DFT results

formula & symmetry & case & method & remark & log10 of the vacancy concentration per host atom required to trap 50% of the Cl at 100 °C & log10 of the vacancy concentration per host atom required to trap 50% of the Cl at 400 °C & log10 of the vacancy concentration per host atom required to trap 50% of the Cl at 800 °C \\
\hline
hafnium diboride & P6/mmm & Cl trapped at a vacancy of Hf & RPBE on rescaled r²SCAN geometries & not checked against measurements & -100.1 & -56.0 & -35.6 \\
V & Im-3m & Cl trapped at a vacancy & DFT (r2SCAN) & not checked against measurements; run without spin, though r2SCAN would give the crystal moments & -33.8 & -19.4 & -12.7 \\